First-principles data

r2SCAN+SOC run on Ba2CaTaO6 in C2/m, neutral Ba vacancy, 30-atom cell finished: DOS within ~0.4 eV of EF = 0.923 states/eV per atom
HSE06+D3(BJ) run on AlS in C2/m finished: calculated electronic band gap = 2.07 eV
r2SCAN meta-GGA run on Al in Fm-3m, C_i^× center, 27-atom cell (remark: doubtful: the k-mesh, or the interpolation on it, may be too coarse) finished: DOS within ~0.4 eV of EF = 0.344 states/eV per atom
r2SCAN meta-GGA run on CsPbSe3 in P-1 finished: calculated electronic band gap = 0.89 eV
r2SCAN meta-GGA run on TaTi5C4Si2 in P-3m1, substitutional vanadium on the Ti site (site 1 of 3), 1 in 20 finished: ΔE_sub = 0.65 eV
rVV10 run on HfI4 in P-1, v_Hf^× center, 30-atom cell finished: calculated HOMO-LUMO energy gap ΔEHL = 0.274 eV
r2SCAN meta-GGA run on VIr2Se6 in C2/m finished: heat of formation = -0.48 eV atom⁻¹
PET-OMAD-S (machine-learned potential) run on MgLa14Bi in P4/mmm, v_La^× center (site 1 of 5), 32-atom cell, from the pure elements finished: formation energy = 0.80 eV
r2SCAN meta-GGA run on Sc2SbS in R-3m, (10-10) surface, 9.9 Å film finished: calculated electronic band gap = 0.00 eV
r2SCAN+SOC run on Ca2LaYGa4Ge4 in C2/m finished: DOS within ~0.4 eV of EF = 0.324 states/eV per atom
PET-MAD-S 1.6 (machine-learned potential) run on W2Sb3 in C2/m finished: heat of formation = 0.30 eV atom⁻¹
DFT (PBEsol) run on Fe3Co2Pt4Ni in Pmm2 finished: net spin moment = 1.42 μB/atom
PBEsol+DMFT run on Mn5Si3-type Zr5Si3 in P6_3/mcm, Fe_Zr center (8-fold site), 1 in 20 finished: largest lasting magnetic moment of any d shell in the paramagnetic regime = 1.823 μB, instantaneous d-shell moment (maximum over sites) = 2.335 μB
r2SCAN meta-GGA run on D019 Fe3Ge (10-11) in P6_3/mmc, 6.0 Å film (remark: doubtful) finished: workfunction = 4.01 eV
DFT (PBEsol) run on BaMgAu (10-10) in P-62m, 21.0 Å film finished: surface energy σ = 0.63 J m-2
HSE06 hybrid DFT run on CoVO4 (0 0 1) in C2/m, 5.9 Å film finished: net spin moment = 0.33 μB/atom